Calculated properties

lanthanum technetium rhodium silicide LaTcRhSi2 (I-4m2)
functional: r2SCAN
Tc quadrupolar coupling magnitude: 21.9 MHz
Tc NQR frequency ν_NQR (highest line): 3.65 MHz
electric field gradient Vzz at Rh: 5.68 ×10²¹ V/m²
rhodium electric field gradient (EFG) asymmetry parameter: 0.00
electric field gradient Vzz at Si: 3.13 ×10²¹ V/m²
silicon electric field gradient (EFG) asymmetry parameter: 0.86

CrNiO6Sb (P42nm)
functional: r2SCAN+U
Cr quadrupolar coupling magnitude: 21.7 MHz
Cr NQR frequency ν_NQR (highest line): 11.8 MHz
electric field gradient Vzz at Sb: -6.63 ×10²¹ V/m²
antimony electric field gradient (EFG) asymmetry parameter: 1
Sb quadrupolar coupling magnitude: 87.0 MHz
Sb NQR frequency ν_NQR (highest line): 23.0 MHz

scandium nickel rhodium silicide ScNiRhSi3 (I4/mmm)
functional: r2SCAN
Ni quadrupolar coupling magnitude: 11.6 MHz
Ni NQR frequency ν_NQR (highest line): 5.78 MHz
electric field gradient Vzz at Rh: 6.45 ×10²¹ V/m²
rhodium electric field gradient (EFG) asymmetry parameter: 0.00

magnesium aluminum molybdenum sulfide Mg2Al3MoS8 (R-3m)
functional: r2SCAN
Al quadrupolar coupling magnitude: 0.928 MHz
Al NQR frequency ν_NQR (highest line): 0.248 MHz
electric field gradient Vzz at Mo: -2.17 ×10²¹ V/m²
molybdenum electric field gradient (EFG) asymmetry parameter: 0.00
Mo quadrupolar coupling magnitude: 1.15 MHz
Mo NQR frequency ν_NQR (highest line): 0.346 MHz

AgB2F8Tl (R-3)
functional: r2SCAN
B quadrupolar coupling magnitude: 0.033 MHz
B NQR frequency ν_NQR (highest line): 0.017 MHz

Mo2Mn3Ni (P63/mmc)
functional: r2SCAN
Mn quadrupolar coupling magnitude: 12.9 MHz
Mn NQR frequency ν_NQR (highest line): 3.88 MHz
electric field gradient Vzz at Ni: 2.06 ×10²¹ V/m²
nickel electric field gradient (EFG) asymmetry parameter: 0.86
Ni quadrupolar coupling magnitude: 8.08 MHz
Ni NQR frequency ν_NQR (highest line): 4.51 MHz

AsGaHf4N2 (P-6m2)
functional: r2SCAN
As quadrupolar coupling magnitude: 17.5 MHz
As NQR frequency ν_NQR (highest line): 8.76 MHz
electric field gradient Vzz at N: -0.33 ×10²¹ V/m²
nitrogen electric field gradient (EFG) asymmetry parameter: 0.00
N quadrupolar coupling magnitude: 0.161 MHz
N NQR frequency ν_NQR (highest line): 0.121 MHz

Ca6As2N (P21/c)
functional: r2SCAN+rVV10
N quadrupolar coupling magnitude: 0.730 MHz
N NQR frequency ν_NQR (highest line): 0.663 MHz

Sr2GaAl7 intermetallic (P-4m2)
functional: r2SCAN
Ga quadrupolar coupling magnitude: 23.0 MHz
Ga NQR frequency ν_NQR (highest line): 11.5 MHz

Li2HfF6 (P-31m)
functional: r2SCAN
Hf quadrupolar coupling magnitude: 407 MHz
Hf NQR frequency ν_NQR (highest line): 87.2 MHz
electric field gradient Vzz at F: 4.33 ×10²¹ V/m²
fluorine electric field gradient (EFG) asymmetry parameter: 0.49

C18H16Cl2N2O10 (P-1)
functional: r2SCAN+rVV10
Cl quadrupolar coupling magnitude: 72.5 MHz
Cl NQR frequency ν_NQR (highest line): 36.5 MHz

ScZn17Al intermetallic (R3m)
functional: r2SCAN
Al quadrupolar coupling magnitude: 1.33 MHz
Al NQR frequency ν_NQR (highest line): 0.400 MHz